DFT results

r²SCAN gives NiIr5Zn6 (space group Cmmm) a colour parameter L* of 75, a colour parameter a* of 3, a CIE 1976 b* coordinate of 0.00 and a chroma C* of 3.
r²SCAN predicts that Y6BiP3Se2 (space group C2/m) has a colour parameter L* of 59, a colour parameter a* of 1, a CIE 1976 b* coordinate of -5 and a chroma C* of 5.
r²SCAN gives PaBe13 (space group Fm-3c) a colour parameter L* of 77, a colour parameter a* of 0.00, a CIE 1976 b* coordinate of -2 and a chroma C* of 2.